DFT results

Formula; Symmetry; Case; Functional; out-of-plane strain normal to (110) [%]
Ti2Ru4RhAl3; P4mm; -1.5% biaxial strain in the (110) plane; DFT-PBEsol; 1.111
LiCu3; I4/mmm; -1% biaxial strain in the (110) plane; DFT-PBE; 0.830
ordered Ba0.5Sr0.5MoO3; P4/mmm; +1% biaxial strain in the (110) plane; DFT-PBEsol; -0.798
rutile chromium dioxide; -; -1.6% biaxial strain in the (110) plane; DFT-PBEsol; 0.698
Sr2TiNbO6; P4/mmm; +2.4% biaxial strain in the (110) plane; DFT-PBEsol; -1.185
HfO2; P42/nmc; -1.5% biaxial strain in the (110) plane; DFT-PBE; 0.587
ordered Ba0.5Sr0.5TiO3; P4/mmm; -2% biaxial strain in the (110) plane; DFT-PBE; 1.200
NaAlSi; P4/nmm; -1% biaxial strain in the (110) plane; DFT-PBE; 0.752
LaSbTe; P4/nmm; +0.8% biaxial strain in the (110) plane; DFT-PBE; -0.284
Rb3Ca2Cl7; I4/mmm; +2% biaxial strain in the (110) plane; DFT-PBEsol; -1.719
YSc2InN4; I-4m2; +1.2% biaxial strain in the (110) plane; DFT-PBE; -0.624
SnSi2; I-4m2; -0.8% biaxial strain in the (110) plane; DFT-r2SCAN; 0.642
ScZr2C3; I4/mmm; +4.5% biaxial strain in the (110) plane; DFT (LDA); -1.881
Sr3Ru2SnO9; P4/mmm; +2% biaxial strain in the (110) plane; DFT-PBE; -1.453
Fe6PtCo; P4/mmm; +1.5% biaxial strain in the (110) plane; DFT-PBEsol; -1.761
ordered Ba3Si0.5Ge0.5O5; I-42m; -1% biaxial strain in the (110) plane; DFT-r2SCAN; 0.939
RuCuAl4; P4/mmm; +1.5% biaxial strain in the (110) plane; DFT-PBEsol; -1.491
FePt2Ni9; P4/mmm; +2% biaxial strain in the (110) plane; DFT-PBEsol; -1.327
LaRhGe3; I4mm; +1.2% biaxial strain in the (110) plane; DFT-r2SCAN; -0.955
Ba3Si4; P42/mnm; +1.5% biaxial strain in the (110) plane; DFT-PBEsol; -1.173
CuAu-ordered silver indium selenide; -; +1.5% biaxial strain in the (110) plane; DFT-PBEsol; -2.350
ordered Mg0.5Cd0.25Zn0.25O; P4/mmm; +2% biaxial strain in the (110) plane; DFT-PBEsol; -1.410
FeCo6Pt; P4/mmm; -1.5% biaxial strain in the (110) plane; DFT-PBEsol; 1.142
LiBeAs; P4/nmm; +1.5% biaxial strain in the (110) plane; DFT-PBE; -1.444